First-principles data

Calculations on SnWO5 [C2] with r2SCAN meta-GGA yield an orientationally averaged effective hole mass (harmonic average) of 3.119 m0.
Calculations on yttrium gallium oxide (YGaO3) [P6_3/mmc] with DFT-LDA yield an orientationally averaged effective hole mass (harmonic average) of 1.157 m0.
With GLLB-SC, we obtain for defect chalcopyrite cadmium gallium selenide [I-4] (-1% biaxial strain in the (110) plane) an orientationally averaged effective hole mass (harmonic average) of 0.389 m0.
With DFT-LDA, we obtain for 8H-zinc sulfide (-3% biaxial strain in the (0001) plane) an orientationally averaged effective hole mass (harmonic average) of 0.427 m0, a strain energy per atom of 18.52 meV/atom and a mean biaxial stress (tension positive) of -5.399 GPa. As measured, unstrained ZnS (phase not stated) has a hole mass of 0.59 m_e.
With r2SCAN meta-GGA, we obtain for Ba2 O5 Sb2 [P2_1/c] (+2% biaxial strain in the (001) plane, other dimensions held) (remark: doubtful) an orientationally averaged effective hole mass (harmonic average) of 1.386 m0 and a strain energy per atom of 6.679 meV/atom.
With DFT (PBEsol), we obtain for MgZrO3 (magnesium zirconate) [P4mm] (remark: doubtful) an orientationally averaged effective hole mass (harmonic average) of 1.525 m0.
With PBE+D3(BJ), we obtain for tin cadmium oxide (SnCdO2) [P4mm] (on the lattice of SnZnO2) an orientationally averaged effective hole mass (harmonic average) of 0.825 m0.
Calculations on indium yttrium aluminum nitride (InYAl2N4) [P-42m] (+1.5% biaxial strain in the (110) plane, other dimensions held) with DFT (PBEsol) yield an orientationally averaged effective hole mass (harmonic average) of 1.437 m0.